{"formula": "orthorhombic BaSi2", "sg": "Pnma", "case": "(100) surface", "xc": "DFT (r2SCAN)", "surface energy γ [J/m2]": 0.53}
{"formula": "hexagonal Ca4Mg3H14 (11-22)", "sg": "No. 189", "xc": "DFT (r2SCAN)", "surface energy γ [J/m2]": 0.69}
{"formula": "orthorhombic Mg2Pt2H (0 1 0)", "sg": "No. 64", "xc": "DFT (PBEsol)", "surface energy γ [J/m2]": 1.02}
{"formula": "cubic Sm3S4 (3 2 1)", "sg": "No. 220", "xc": "DFT (r2SCAN)", "surface energy γ [J/m2]": 0.75}
{"formula": "orthorhombic MnFe2N3 (0 3 1)", "sg": "No. 44", "xc": "DFT (r2SCAN)", "surface energy γ [J/m2]": 1.33}
{"formula": "SiNF", "sg": "Pca21", "case": "(010) surface", "xc": "DFT (r2SCAN)", "surface energy γ [J/m2]": 0.06}
{"formula": "orthorhombic tellurium disulfide (TeS2)", "sg": "No. 19", "case": "(0 0 1) surface", "xc": "r²SCAN+D4", "surface energy γ [J/m2]": 0.06}
{"formula": "tetragonal TlPb2BiSe4 (1 0 0)", "sg": "No. 123", "xc": "r²SCAN+rVV10", "surface energy γ [J/m2]": 0.32}
{"formula": "triclinic BiVTcO6 (1 0 0)", "sg": "No. 1", "xc": "DFT (r2SCAN)", "remark": "may be polar", "surface energy γ [J/m2]": 0.66}
{"formula": "tetragonal ZrNb3Fe8 (1 1 0)", "sg": "No. 122", "xc": "DFT (r2SCAN)", "surface energy γ [J/m2]": 2.63}
{"formula": "cubic aluminum orthophosphate (AlPO4)", "sg": "No. 227", "case": "(2 1 0) surface", "xc": "DFT (r2SCAN)", "surface energy γ [J/m2]": 0.82}
{"formula": "tetragonal Li5SbTe (2 1 3)", "sg": "No. 109", "xc": "r²SCAN+rVV10", "surface energy γ [J/m2]": 0.58}